Formula; Space group; Theory; Remark; E_f [eV per atom]
CoAg2Cu2; I4/mmm; GAM; doubtful: it includes the strain energy of another functional's geometry; 0.2
AgS2TaO7; Cmcm; rev-vdW-DF2; -; -1.7
In3YLa2Te6; C2/m; r2SCAN+SOC; doubtful: it includes the strain energy of another functional's geometry; -1.2
thenardite-type cadmium orthosilicate; -; HSE06 hybrid DFT; -; -1.9
Ga2ZnRuSc4; R-3m; r2SCAN meta-GGA; -; -0.6
PtCs2F4Cl2; I4/mmm; DFT-LDA; doubtful: it includes the strain energy of another functional's geometry; -2.0
Pt4Sc5Mg; P4/mmm; r2SCAN+SOC; doubtful: it includes the strain energy of another functional's geometry; -1.1
CoRhMg2Sb2; Ibam; r2SCAN meta-GGA; -; -0.4